Q: What does RPBE on rescaled rev-vdW-DF2 geometries give for substitutional Ga at a top-layer Ni site of the Ni-terminated δ-Ni₂Si(100) surface (lattice constants ordered b < a < c) (remark: the same calculation in rev-vdW-DF2 missed its lab check on pure metals)?
A: The segregation energy relative to the equivalent site 4.4 Å below the surface (negative if this site is favored) is -1.59 eV.

Task: estimate the PBEsol on r2SCAN geometries result for Cd replacing Ru at the I1 fault, (0001) plane, in Ru (ruthenium) (P6₃/mmc, #194) (remark: not checked against measurements; the reference site may not be converged).
Answer: E_seg at the site nearest the fault plane, negative for binding -0.510 eV

Task: estimate the PBEsol on r2SCAN geometries result for substitutional Y solute on the Zr site at the (0001) deformation fault (I2) in Zr (zirconium) (P6₃/mmc, #194) (remark: not checked against measurements).
Answer: E_seg at the site nearest the fault plane, negative for binding 0.064 eV and segregation energy at the lowest-energy site near the fault (negative = bound) 0.034 eV

Task: estimate the RPBE on r2SCAN geometries result for substitutional Ta on the Al sublattice at an anti-phase boundary on (110) in NiAl (nickel monoaluminide) (Pm3̄m, #221) (shift vector 1/2[11̄1], laterally offset from the ideal fault structure) (remark: not checked against measurements).
Answer: E_seg at the site nearest the fault plane, negative for binding -0.163 eV

Q: What does r2SCAN give for substitutional P on the Te site at the (111) intrinsic stacking fault in CdTe (cadmium telluride) (F4̄3m, #216) (q = -1) (remark: not checked against measurements)?
A: The dopant segregation energy at the site closest to the fault plane, taken from the side of the polar fault with the lower dopant energy, negative values meaning segregation is favored is 0.028 eV and the dopant segregation energy at the most favorable site near the fault, taken from the side of the polar fault with the lower dopant energy, negative values meaning segregation is favored is 0.009 eV.

Task: estimate the RPBE on r2SCAN geometries result for substitutional Mo solute on the Re site at the (0001) deformation fault (I2) in Re (rhenium) (P6₃/mmc, #194) (remark: not checked against measurements).
Answer: E_seg at the site nearest the fault plane, negative for binding -0.197 eV

Task: estimate the HSE06 on r2SCAN geometries result for Cu interstitial at the (111) intrinsic stacking fault in AlAs (aluminum arsenide) (F4̄3m, #216) (q = +1) (remark: not checked against measurements).
Answer: minimum segregation energy over sites in the planar fault, for the side of the polar fault on which the defect has the lower energy, negative if bound to the fault 0.164 eV and dopant segregation energy at the most favorable site near the fault, taken from the side of the polar fault with the lower dopant energy, negative values meaning segregation is favored -0.006 eV

Task: estimate the RPBE on r2SCAN geometries result for La_W at the unstable stacking fault along the 1/2[11̄1] slip path on (110) in W (tungsten) (Im3̄m, #229) (remark: not checked against measurements).
Answer: E_seg at the site nearest the fault plane, negative for binding -1.501 eV

Q: What does RPBE on rescaled rev-vdW-DF2 geometries give for substitutional N at the Ni site 0.7 Å below the Si-terminated NiSi₂(111) surface (nitrogen relaxes away from the ideal site) (remark: the same calculation in rev-vdW-DF2 missed its lab check on pure metals; reference state: a whole plane shifted sideways, so it may depend on the slab's size)?
A: The segregation energy relative to the equivalent site 3.8 Å below the surface (negative if this site is favored) is -0.55 eV.

Task: estimate the RPBE on r2SCAN geometries result for Zr_Mo at the unstable stacking fault along the 1/2[111̄] slip path on (112) in Mo (molybdenum) (Im3̄m, #229) (remark: not checked against measurements).
Answer: E_seg at the site nearest the fault plane, negative for binding -0.278 eV

Task: estimate the PBEsol on r2SCAN geometries result for substitutional Mn on the Al sublattice at an anti-phase boundary on (110) in RuAl (ruthenium aluminide) (Pm3̄m, #221) (shift vector 1/2[11̄1], laterally offset from the ideal fault structure) (remark: not checked against measurements).
Answer: E_seg at the site nearest the fault plane, negative for binding 0.017 eV

Q: What does PBEsol on r2SCAN geometries give for Ge_Pt at the (111) CTB in Pt (platinum) (Fm3̄m, #225) (remark: not checked against measurements)?
A: The E_seg at the site nearest the fault plane, negative for binding is -0.032 eV.